Calculated properties

crystal, space group, system, method, remark, result
clean GaN (112̄0), -, "neutral Mg atom on Ga's site, slab model with a 1.14 nm² lateral cell", r2SCAN+rVV10, -, Bader charge of the Mg atom (in the top atomic layer) 1.70 e; Bader charge of the Mg atom (in the second atomic layer) 1.70 e; Bader charge of the Mg atom (in the third atomic layer) 1.69 e; Bader charge of the Mg atom (in the fourth atomic layer) 1.69 e; Bader charge of the Mg atom (in the fifth atomic layer) 1.69 e
isolated neutral P–Cu atom pair, -, "lowest-energy state found, zero impact parameter, as a function of c.m. collision energy", scalar-relativistic PBE0, not checked against measurements, distance of closest approach (at 1000 eV) 0.4702 Å; distance of closest approach (at 3000 eV) 0.3153 Å
"SiOCH model surface of methylated a-SiO₂ (2.8 Si-CH₃/nm², 1.4 OH/nm²)", -, "reaction O-H* + CoCp2 → O-Co(C5H5)* + CpH (CoCp2 = bis(cyclopentadienyl)cobalt), 1.45 nm² of surface per supercell", optB88-vdW//r2SCAN+rVV10, not checked against measurements; its electronic state is in doubt; one patch of a glass that a learned potential made; the slab may have a lower form, reaction energy (from the separated reactants to the separated products) 1.03 eV; desorption energy of the gaseous product 1.68 eV
the reaction MoOCl4* + Si(CH3)3* → MoOCl3* + SiCl(CH3)3* on Mo(110), -, -, optB88-vdW//rev-vdW-DF2, this method puts whole depositions too far uphill, reaction energy (each species adsorbed separately) 0.39 eV
corundum-type gallium oxide, -, "As_Ga center, direction-averaged, at a neutral defect density of 1e20 cm^-3", r2SCAN + T-matrix and Boltzmann transport, this method missed its lab check; may not be converged in the phonon mesh, lattice thermal conductivity at 200 K 22.1 W/(m K); lattice thermal conductivity at 400 K 10.5 W/(m K); lattice thermal conductivity at 600 K 7.03 W/(m K)
"AlN with the flat-layer hexagonal structure, held unbuckled", -, "pinned to the wurtzite polymorph's (0001) surface mesh, biaxial in-plane strain of -3%", HSE06 on r2SCAN+rVV10 geometries, not checked against measurements, highest filled level relative to the wurtzite film's (aligned at the anions) 1.63 eV; lowest empty level relative to the wurtzite film's (aligned at the anions) 0.73 eV
gas-phase reaction MoF4Cl → MoF4 + Cl, -, -, a collision-limit estimate on CCSD(T)//PBE0-D3(BJ), not checked against measurements, log10 of an upper bound on the high-pressure rate constant in s⁻¹ (200 °C) -10.9; log10 of an upper bound on the high-pressure rate constant in s⁻¹ (300 °C) -6.1; log10 of an upper bound on the high-pressure rate constant in s⁻¹ (400 °C) -2.7
Al(CH₃)₂Cl adsorbate on W(110), -, -, rev-vdW-DF2, "this method missed its lab check; some starts fell apart, so it may be short-lived", "adsorption energy (negative if bound) -2.08 eV; formation energy (against Al(s), CH4(g), HCl(g) and H2(g)) -1.93 eV"
fluorinated α-Al₂O₃(0001) with 10.2×10¹⁴ F/cm², -, "reaction Al* + 3 F* + SiI4(g) → Al vacancy + AlF2I(g) + SiFI3(g) at a top Al atom (originally bonded to 3 F and 3 O), rebuilt surface geometry, in-plane cell area 1.37 nm²", r2SCAN+rVV10, "this method missed its lab check on which materials etch; the starting site has a lower form; the surface has many rebuilt forms, and lower ones may exist", overall reaction energy per atom removed 4.48 eV
zinc blende AlN with Er on 16.7% of the cation sites, -, "stress-free, one quasi-random Al40Er8N48 cell", HSE06 on r2SCAN+rVV10 geometries, not checked against measurements; 4f levels left out, highest filled level relative to the wurtzite phase's (aligned at the anions) -0.04 eV; lowest empty level relative to the wurtzite phase's (aligned at the anions) -0.68 eV
gas-phase protolysis MnCp2 + N2H4 → Mn(NH2NH)Cp + CpH, -, -, ωB97M-V//ωB97X-D3(BJ), this method missed its lab check on transition metals' reaction enthalpies; a ground state's spin is unsure, reaction enthalpy at 298 K 82.5 kJ/mol; Gibbs energy of reaction at 100 °C and 1 bar 67.7 kJ/mol; Gibbs energy of reaction at 200 °C and 1 bar 63.7 kJ/mol; Gibbs energy of reaction at 300 °C and 1 bar 59.5 kJ/mol; Gibbs energy of reaction at 400 °C and 1 bar 55.4 kJ/mol
the gas-phase dissociative electron attachment e⁻ + AlH2(NCO) → AlH(NCO)⁻ + H, -, -, ωB97M-V//ωB97X-D3(BJ), not checked against measurements, thermochemical threshold energy at 0 K 1.97 eV
rearranged OH-bearing amorphous InGaZnO₄ slab with 3.4 Cl atoms per nm² in place of OH, -, "periodic surface cell, 1.16 nm² in area", r2SCAN+rVV10, "a rebuilt layer, which a real surface needn't reach; one patch of a glass that a learned potential made", mean Bader charge before the modification (surface In bonded to 1 Cl of the added atoms) 1.98 e; mean Bader charge after the modification (surface In bonded to 1 Cl of the added atoms) 1.93 e; mean length of the intact back bonds to O before the modification (surface In bonded to 1 Cl of the added atoms) 2.201 Å; mean length of the intact back bonds to O after the modification (surface In bonded to 1 Cl of the added atoms) 2.135 Å
In-Zn-O in the amorphous phase (In:Zn at. ratio 1:5), -, "In atom (bonded to 5 O; to 6 O without the defect; 2.58 Å from the defect) at an O vacancy (charge +2; the missing O was bonded to 3 In and 2 Zn; nearest metals In at 2.5 Å, In at 2.5 Å, Zn at 2.5 Å, In at 2.6 Å and Zn at 2.7 Å)", r²SCAN, "not checked against measurements; a learned potential made the glass; without the cell's charged background, about 0.2 eV higher per unit of positive charge; with the core hole its sign may differ", initial-state In 1s binding-energy shift (relative to its element's mean in the defect-free film) -0.34 eV; initial-state In 1s binding-energy shift (relative to the same atom without the defect) 0.42 eV
SiHCl₃ adsorbate on Ir(111), -, -, rev-vdW-DF2, "this method missed its lab check on binding energies; some starts fell apart, so it may be short-lived", harmonic free energy of adsorption at 10 Pa (200 °C) 0.73 eV; harmonic free energy of adsorption at 10 Pa (300 °C) 0.96 eV; harmonic free energy of adsorption at 10 Pa (400 °C) 1.19 eV
diamond cubic silicon, -, "Sb_Si–C_Si, charge 0, spin 1/2, about C3v symmetry, nucleus: Si with 4 Si at 2.35 to 2.37 Å, 5.63 Å from the atom with the most spin, mean of 3 alike", r2SCAN on HSE06 geometries, the isotropic part lacks core polarization, isotropic ²⁹Si hyperfine coupling a -22.1 MHz; axial ²⁹Si hyperfine coupling b (A∥ = a + 2b) -0.88 MHz
OSG (SiCOH) with one methyl group per Si atom (modeled as Si₂₂C₂₂O₃₃H₆₆), -, "reaction Si-O + HF → Si-F + H-O of one molecule with one Si-O bond, at one 1.63 Å bond in a bridge with Si–O–Si angle 135°, chosen for an energetically low product, nearest neighbours 3 O and 1 C for the attacked Si and 2 Si for the leaving O", r2SCAN+rVV10, the glass is a bond-switching model, zero-point correction to the energy of the molecule beside the bond before it reacts (relative to the free gas and the empty glass) 0.08 eV; zero-point correction to the transition-state energy (relative to the free gas and the empty glass) 0.03 eV; zero-point correction to the reaction energy (from the free gas and the empty glass) 0.09 eV
dissociation of adsorbed EtCp into cyclo[C(CHCH₃)CHCHCHCH]* and H* on the Co(0001) surface, -, -, RPBE//rev-vdW-DF2, not checked against measurements, reaction energy (each species adsorbed separately) 0.15 eV
an adlayer of Al(CH3) on Rh(111), -, 1.01 nm² cell, optB88-vdW//rev-vdW-DF2, not checked against measurements, "mean formation energy per adsorbate (1.0 per nm², against Al(s), CH4(g) and H2(g)) -1.46 eV; mean formation energy per adsorbate (4.0 per nm², against Al(s), CH4(g) and H2(g)) -1.58 eV; mean formation energy per adsorbate (6.0 per nm², against Al(s), CH4(g) and H2(g)) -1.60 eV; mean formation energy per adsorbate (7.0 per nm², against Al(s), CH4(g) and H2(g)) -1.59 eV; mean formation energy per adsorbate (7.9 per nm², against Al(s), CH4(g) and H2(g)) -1.56 eV; mean formation energy per adsorbate (8.9 per nm², against Al(s), CH4(g) and H2(g)) -1.45 eV"
bare W(110) versus amorphous Si₃N₄ with 4.3 NH₂ and 4.3 NH per nm², -, "initial uptake of dicarbonyl(methylcyclopentadienyl)(nitrosyl)molybdenum after the inhibitor acetylacetone (enol) (100 Pa; a full layer wherever it stays), partial pressure of the precursor: 10 Pa", transition-state theory on rev-vdW-DF2//r2SCAN+rVV10 (no better than guessing on published processes), "this method missed its lab check on sticking probabilities; first steps on ideal surfaces, not a film's selectivity; one patch of a glass that a learned potential made; the slab has a lower form; this approach missed its lab check on selectivity; uptake on W(110) is rough", log10 of the uptake rate on W(110) over that on Si3N4 (150 °C) -1.7; log10 of the uptake rate on W(110) over that on Si3N4 (250 °C) -2.0; log10 of the uptake rate on W(110) over that on Si3N4 (350 °C) -2.7
cubic nickel monoaluminide, Pm3̄m, Mo_Al center, PBEsol, not checked against measurements, "formation energy relative to that of Mo's most stable site (extreme Ni-rich limit, where a native defect costs no energy) 0.00 eV; formation energy relative to that of Mo's most stable site (extreme Al-rich limit, where a native defect costs no energy) 1.21 eV; formation energy relative to that of Mo's most stable site (chemical potentials midway between their two extremes) 0.21 eV"
gas-phase dissociative ionization e⁻ + CuCp(CO) → Cu(CO)⁺ + Cp + 2 e⁻, -, -, PBE0-D3(BJ)//ωB97X-D3(BJ), not checked against measurements, thermochemical threshold energy at 0 K 10.43 eV
gas-phase reaction InCl2(NCO) → InCl2 + NCO, -, -, PBE0-D3(BJ), not checked against measurements, bond dissociation enthalpy at 298 K 331.7 kJ/mol; reaction entropy at 298 K and 1 bar 157 J/(mol K)
the reaction Ti(N(CH3)2)N* + H* → TiN* + HN(CH3)2* on N/Ti-terminated TiN(100), -, -, optB88-vdW//rev-vdW-DF2, this method puts whole depositions too far uphill, reaction energy (each species adsorbed separately) 0.74 eV
aqueous cleavage of the B-N bond of B(NH2)(OH)-NHB(NH2)2 (a cluster model of boron nitride) by acid hydrolysis with H3O⁺, -, "plus 3 explicit H2O, etchant conc. 1 M, proceeding associatively", ωB97M-V/SMD//B3LYP-D4, "this method missed its lab check; probably overstates the barrier, as another protonated group would leave first", gas-phase electronic part of the Gibbs energy barrier at 25 °C 60.8 kJ/mol; continuum solvation part of the Gibbs energy barrier at 25 °C -7.2 kJ/mol; zero-point part of the Gibbs energy barrier at 25 °C -12.2 kJ/mol; thermal enthalpy part of the Gibbs energy barrier at 25 °C -4.6 kJ/mol; entropic (-TΔS) part of the Gibbs energy barrier at 25 °C 9.0 kJ/mol
an isolated pair of neutral Sb and Pt atoms, -, "lowest electronic state found, head-on collision, by centre-of-mass energy", scalar-relativistic r2SCAN, "not checked against measurements; lacks spin-orbit coupling, which matters here", distance of closest approach (at 1 eV) 1.895 Å; distance of closest approach (at 3 eV) 1.836 Å; distance of closest approach (at 10 eV) 1.701 Å; distance of closest approach (at 30 eV) 1.516 Å; distance of closest approach (at 100 eV) 1.263 Å
gaseous FeI(CO)2, -, name: dicarbonyliodoiron, ωB97M-V//ωB97X-D3(BJ), -, change in the cation's energy on relaxing from the neutral's geometry -0.44 eV
4H-SiC (0001) surface with the remaining sites H-covered, -, "reaction NH3(g) → NH2* + H* (dissociative adsorption) at two neighbouring top atoms (bare Si and bare Si), slab model with a 0.98 nm² lateral cell", r2SCAN+rVV10, -, length of the new N-Si bond in the product 1.71 Å; length of the new H-Si bond in the product 1.49 Å
the reaction cyclo[CCHCHCHCH]* → cyclo[CCCHCHCH]* + H* on Al/Ir-terminated IrAl(110), -, -, harmonic transition-state theory on r2SCAN+rVV10//rev-vdW-DF2, the same calculation in rev-vdW-DF2 missed its lab check on barriers, "log10 of the forward rate constant in s⁻¹ (200 °C) 9.9; log10 of the forward rate constant in s⁻¹ (300 °C) 10.5; log10 of the forward rate constant in s⁻¹ (400 °C) 10.9; log10 of the backward rate constant in s⁻¹ (300 °C, per site at unit coverages) 4.8"
the gas-phase dissociative electron attachment e⁻ + VO(OH)3 → VO(OH)2 + OH⁻, -, -, B2GP-PLYP-D3(BJ)//ωB97X-D3(BJ), not checked against measurements, thermochemical threshold energy at 0 K 2.63 eV
"tetragonal (P42/nmc) HfO₂ co-doped with Gd on 12.5% and Ge on 6.25% of the cation sites, with compensating vacancies on 3.12% of the O sites", -, "relaxed lattice parameters and positions (zero stress), one Hf₂₆Gd₄Ge₂O₆₂ SQS, no configurational averaging", PBEsol, "not checked against measurements; the tetragonal cell is distorted, and is tetragonal only on average", shortest edge of the pseudocubic cell 5.082 Å; middle edge of the pseudocubic cell 5.122 Å; longest edge of the pseudocubic cell 5.125 Å
Nb4N3, I4/mmm, "W on Nb's site, the lowest of the inequivalent sites", r²SCAN, -, Bader charge of W 0.91 e; magnetic moment of W 0.0 μB; relaxation volume -2.1 Å³; shortest W-N distance 2.11 Å